Computed values

ordered Si0.5Ge0.5 (No. 216), recoiling Si atom, primary knock-on atom with 4 bonds to germanium, 0 K simulation cell of 144 atoms, launched roughly 3° off [110] and 38° from head-on toward a bonded neighbor, launch line passing 0.2 Å from the silicon atom 3.9 Å ahead
functional: r2SCAN molecular dynamics
remark: not checked against measurements
threshold displacement energy (for any lasting damage): 19.7 eV
threshold displacement energy (for a Frenkel pair, not necessarily of the struck atom): 19.7 eV

silicon nitride, recoiling N atom, β-Si3N4 type, PKA site: off 3-fold axes, CN = 3 (Si), cell: 182 atoms, 0 K, PKA direction: [0.21 -0.78 0.57 1], angle to a PKA→neighbor bond vector = 27°, impact parameter b = 0.8 Å for Si at 1.5 Å along the recoil direction
functional: r2SCAN molecular dynamics
remark: not checked against measurements
threshold displacement energy (for any lasting damage): 23.7 eV
threshold displacement energy (for a Frenkel pair, not necessarily of the struck atom): 23.7 eV

silicon (No. 227), recoiling Si atom, struck atom bonded to 4 Si, 144 atoms per cell, 0 K, momentum transfer along [-0.17 -0.23 1], 39° off the direction to a bonded atom, Si lying 1.8 Å downrange at a lateral offset of 1.5 Å
functional: r2SCAN molecular dynamics
remark: not checked against measurements; may be too low, as the damage wasn't relaxed
threshold displacement energy (for any lasting damage): 19.7 eV
threshold displacement energy (for a Frenkel pair, not necessarily of the struck atom): 19.7 eV